[r2SCAN meta-GGA] BaAg2F4 (#88): hole mass (in the ab plane) = 7.4 m_e, hole mass (along c) = 24 m_e